DFT results

Compound	Space group	Theory	Result
SrCu2Se2	I4/mmm	optPBE-vdW	electron effective mass 0.11 m0
ZrSi5N8	R-3m	GGA-PBEsol	elastic stiffness c13 120.0 GPa; elastic stiffness c33 497.5 GPa; elastic stiffness c44 171.1 GPa; Poisson's ratio (Voigt–Reuss–Hill average) 0.216; vL (polycrystal) 10.66 km/s; polycrystalline shear wave velocity 6.415 km/s
Pb3CdSe2Te2	R-3m	GFN1-xTB (tight binding)	lowest zone-centre optic mode frequency (negative when imaginary) 43.30 cm^-1
Hf3NbCN3	P4/mmm	MACE-MPA-0 (machine-learned potential)	volume 11.6 Å3/atom